Simulation summary

Crystal	Symmetry	Case	Method	Remark	Result
Si (Fd-3m) with Tl on 1.56% of the Si sites (7.7×10²⁰ cm⁻³)	-	periodic array of neutral dopants, at the undoped r2SCAN lattice, no spin-orbit coupling	r2SCAN	not checked against measurements	hole Fermi energy (E_v − E_F) with the acceptors replaced by host atoms and their holes compensated by jellium 0.257 eV
cubic Mo3Si (trimolybdenum silicide)	Pm-3n	P(i) defect	PBEsol + defect scattering theory	not checked against measurements; a host atom left its site as it relaxed	residual resistivity per atomic percent in the dilute limit 21.6 μΩ cm per at.%
diamond cubic elemental silicon	Fd-3m	Fe(Si) defect	HSE06	this method missed its lab check on levels	zero-phonon line energy E_ZPL for capture of a hole by the defect with charge -1 0.74 eV; reorganisation energy λ for hole capture by a centre of charge -1 0.07 eV; PL band maximum ħω_max for radiative capture of a VBM hole in charge state -1 0.67 eV; PL band width W(300 K) for hole capture by the -1 state 0.15 eV
wurtzite BeO	P63mc	interstitial Zn	DD-RSH-CAM	a lower state may be missing; a further charge may be stable; this method missed its lab check	highest stable defect charge state 2 e; minimum stable charge state -4 e
an O vacancy near the interface of amorphous SiO2 on amorphous InGaZnO4 (model 2)	-	3.2 Å into the amorphous InGaZnO4 from interface 1	HSE06	one site in one model; shallow levels aren't counted; a nearby site is lower; a lower state of another sort isn't counted; a lower structure may be missing	preferred charge state for a Fermi level at the valence band top of amorphous InGaZnO4 2 e; q at E_F = E_CBM of amorphous InGaZnO4 0.00 e
wurtzite-type AlN with lanthanum substituted on 8.33% of the cation sites	-	(0001) film at 0% biaxial strain, one quasi-random Al44La4N48 cell	LDA	not checked against measurements	piezoelectrically stiffened longitudinal sound velocity along the c axis 9.58 km/s
amorphous InGaZnO4 generated with a cooling rate of 3 K/ps	-	In atom (bonded to 5 O and 1 H; to 6 O without the defect; 1.89 Å from the defect) at an O vacancy holding one H (charge +1; as H on metal; the missing O was bonded to 2 In, 1 Ga and 1 Zn; nearest metals In at 2.1 Å, Zn at 2.2 Å, Ga at 2.2 Å, In at 2.8 Å and Ga at 3.3 Å)	r2SCAN	not checked against measurements; a learned potential made the glass; includes a lasting rearrangement of the glass; without the cell's charged background, about 0.2 eV higher per unit of positive charge; with the core hole its sign may differ	initial-state In 1s binding energy relative to the average for indium in the defect-free film -0.15 eV; initial-state In 1s core-level shift (CLS) from the same atom's binding energy in the pristine structure -0.09 eV
WO2Cl2 + N2H4 → WO2(NH2NH)Cl + HCl (gas-phase protonolysis)	-	-	PW6B95-D3(BJ)//ωB97X-D3(BJ)	the same calculation in ωB97M-V missed its lab check on transition metals' reaction enthalpies	H(products) − H(reactants) at 298 K 8.9 kJ/mol
amorphous Ga2O3	-	O atom (bonded to 3 Ga; 3.90 Å from the defect) at interstitial H (charge -1; as H on metal; nearest metals Ga at 1.6 Å, Ga at 2.1 Å, Ga at 2.8 Å, Ga at 2.8 Å and Ga at 3.5 Å)	r2SCAN	such values missed their lab check; a learned potential made the glass; usually not the lowest form at this charge	¹⁷O quadrupole coupling constant (C_Q) 4.74 MHz; quadrupolar asymmetry 0.32
the gas-phase reaction Rh(acac)3 + NH3 → Rh(NH2)(acac)2 + Hacac	-	acac: acetylacetonato	transition-state theory on PBE0-D3(BJ)	not checked against measurements; the saddle lies below the separated products; a lower saddle may have been missed; the barrier from the reactants' complex may be much higher	log10 k_eff (s⁻¹) per molecule at 100 Pa co-reactant pressure and 200 °C -8.7; log10 k_eff (s⁻¹) per molecule at 100 Pa co-reactant pressure and 300 °C -6.6; log10 k_eff (s⁻¹) per molecule at 100 Pa co-reactant pressure and 400 °C -5.1
the aqueous cleavage of the Ge-O bond of GeF3-OGe(OH)3 (a cluster model of GeO2) by F⁻	-	3 further explicit waters, etchant at 1 mol/L, associative path	ωB97M-V/SMD//B3LYP-D4	this method missed its lab check	electronic energy of the reactant complex relative to the isolated reactants -66.6 kJ/mol; ΔE_elec of the first intermediate (adduct) vs. separated reactants -153.5 kJ/mol; electronic energy of TS2 (Ge–O bond formation) relative to separated reactants -146.6 kJ/mol; INT2 (adduct) electronic energy relative to infinitely separated reactants -180.0 kJ/mol; third transition-state electronic energy for 3 hydrogen transfers, referenced to infinitely separated reactants -137.9 kJ/mol; relative electronic energy of intermediate 3 (adduct, separated reactants as zero) -163.7 kJ/mol
β-trisilicon tetranitride	P63/m	vanadium-for-silicon substitution, charge -1, 2 unpaired electrons, no free-carrier scattering, 1e20 defects/cm³, averaged over directions	HSE06 (partly with r²SCAN force constants) + T-matrix and Boltzmann transport	the same calculation in r2SCAN missed its lab check on dopants that give free carriers; the defect's scattering is probably a little low; leaves out scattering by the defect's spin or reorientation; this method makes the pure crystal's conductivity far too high	excess thermal resistivity at 300 K 6.9 m K/kW